First-principles data

Calculations on an O atom (in HO2; bonded to H and O, and to Hf of the surface) of reacted H2O2 (split into HO2 (on Hf) and H (on O)) on clean monoclinic HfO₂(1̄11) surface (adsorbed at an areal density of 0.76/nm²) with PBEsol ΔSCF on r²SCAN+rVV10 geometries (remark: its lab check passed, but had no case like this; other products may be lower; less sure, as electrons probably drifted into a level that the hole pulls down) yield a core-level O 1s binding energy (from the vacuum level of the adsorbate-free surface, calibrated to one measured line) of 538.80 eV and a core-level O 1s binding-energy shift (relative to the substrate's own line) of 3.15 eV.

Calculations on an O atom (in C4H11O3Si; bonded to H and Si; accepting an H bond from O) of the adsorbed product of the step O-Si(OEt)3* + H2O → O-Si(OH)(OEt)2* + EtOH (earlier: Si(OEt)4 binds at O-H and loses OEt as EtOH) on (101) surface of α-cristobalite SiO₂ with a single-silanol density of 4.9 nm⁻² (adsorbed at an areal density of 0.61/nm²) with HSE06 ΔSCF on r²SCAN+rVV10 geometries (remark: its lab check passed, but had no case like this; the product may have lower forms) yield a core-level O 1s binding energy (from the vacuum level of the adsorbate-free surface, calibrated to one measured line) of 538.83 eV and a core-level O 1s binding-energy shift (relative to the substrate's own line) of 0.88 eV.

With HSE06 ΔSCF on r²SCAN+rVV10 geometries, we obtain for an O atom (bonded to C and Sn; accepting an H bond from O; one of 4 alike) of intact adsorbed Sn(OMe)4 on hydroxylated α-Al₂O₃(0001) (15.3 bridging OH/nm²) (adsorbed at an areal density of 0.73/nm²) (remark: its lab check passed, but had no case like this) a core-level O 1s binding energy (from the vacuum level of the adsorbate-free surface, calibrated to one measured line) of 535.68 eV and a core-level O 1s binding-energy shift (relative to the substrate's own line) of 1.52 eV.

Calculations on a surface O atom (bonded to H and In, and to Zr of the adsorbate; donating an H bond to O; level with the adsorbate-free surface's top heavy atom) beside the adsorbed product of the step O-ZrCl3* + H2O → O-ZrCl2(OH)* + HCl (earlier: ZrCl4 binds at O-H and loses Cl as HCl) on non-crystalline InGaZnO₄ carrying 6.9 OH per nm² of surface (adsorbed at an areal density of 0.86/nm²) with HSE06 ΔSCF on r²SCAN+rVV10 geometries (remark: its lab check passed, but had no case like this; one small patch, and a learned potential made the glass; the surface is metastable, as it has a lower form; the product may have lower forms) yield a core-level O 1s binding energy (from the vacuum level of the adsorbate-free surface, calibrated to one measured line) of 535.39 eV and a core-level O 1s binding-energy shift (relative to the substrate's own line) of 0.85 eV.

With PBEsol ΔSCF on r²SCAN+rVV10 geometries, we obtain for a surface O atom (bonded to Ru, and to Si of the adsorbate; 0.8 Å above the adsorbate-free surface's top heavy atom) beside reacted SiH2I2 (split into HISi (on O and Ru), H (on Ru) and I (on Ru)) on Ru(0001) slab with an ordered (2×2) overlayer of O adatoms in threefold hcp positions (¼ monolayer) (adsorbed at an areal density of 0.99/nm²) (remark: its lab check passed, but had no case like this; other products may be lower) a core-level O 1s binding energy (from the Fermi level, calibrated to one measured line) of 529.45 eV.

With HSE06 ΔSCF on r²SCAN+rVV10 geometries, we obtain for a surface O atom (bonded to 3 Zn, and to Zn of the adsorbate; 0.1 Å below the adsorbate-free surface's top heavy atom) beside the adsorbed product of the step O-ZnEt* + O3 → O-Zn(OOOEt)* (earlier: ZnEt2 binds at O-H and loses Et as C2H6) on hydroxylated wz-ZnO(0001) (5.6 μ-OH nm⁻²) (adsorbed at an areal density of 0.92/nm²) (remark: its lab check passed, but had no case like this; the slab has an unscreened polarization field; the slab's own field lowers the top's lines by roughly 0.2 eV against the substrate's; the product may have lower forms) a core-level O 1s binding energy (from the vacuum level of the adsorbate-free surface, calibrated to one measured line) of 532.68 eV and a core-level O 1s binding-energy shift (relative to the substrate's own line) of -0.43 eV.

With HSE06 ΔSCF on r²SCAN+rVV10 geometries, we obtain for a surface O atom (bonded to H and 2 Zr, and to Mo of the adsorbate; 0.1 Å above the adsorbate-free surface's top heavy atom) beside the adsorbed product of the step O-H* + MoO2Cl2 → O-MoO2Cl* + HCl on OH-terminated m-ZrO₂(001) (7.5 bridging OH nm⁻²) (adsorbed at an areal density of 0.93/nm²) (remark: its lab check passed, but had no case like this; the product may have lower forms) a core-level O 1s binding energy (from the vacuum level of the adsorbate-free surface, calibrated to one measured line) of 537.16 eV and a core-level O 1s binding-energy shift (relative to the substrate's own line) of 2.11 eV.

Calculations on an O atom (in C2H5O; bonded to C, and to 3 Mo of the surface) of reacted Si(OEt)4 (split into C6H15O3Si (on Mo and O) and C2H5O (on Mo)) on p(2×1)-O/Mo(110) (0.5 ML, threefold hollow) (adsorbed at an areal density of 0.89/nm²) with PBEsol ΔSCF on r²SCAN+rVV10 geometries (remark: its lab check passed, but had no case like this; other products may be lower) yield a core-level O 1s binding energy (from the Fermi level, calibrated to one measured line) of 532.13 eV.

With RPBE ΔSCF on r²SCAN+rVV10 geometries, we obtain for a surface O atom (bonded to Ir, and to W of the adsorbate; 0.8 Å above the adsorbate-free surface's top heavy atom) beside intact adsorbed WCl5 on 0.25 ML O(fcc)/Ir(111)-(2×2) (adsorbed at an areal density of 0.98/nm²) (remark: its lab check passed, but had no case like this; a bond of the surface opens) a core-level O 1s binding energy (from the Fermi level, calibrated to one measured line) of 530.70 eV.

Calculations on an O atom (in O2; bonded to O, and to Si of the surface) of reacted O2 (split into O (on N) and O (on Si)) on amorphous Si3N4 with 4.3 NH2 and 4.3 NH per nm² (coverage 0.86 per nm²) with r²SCAN ΔSCF on r²SCAN+rVV10 geometries (remark: its lab check passed, but had no case like this; one small patch, and a learned potential made the glass; the surface is metastable, as it has a lower form; other products may be lower; less sure, as electrons probably drifted into a level that the hole pulls down) yield a core-level O 1s binding energy (from the vacuum level of the adsorbate-free surface, calibrated to one measured line) of 534.45 eV.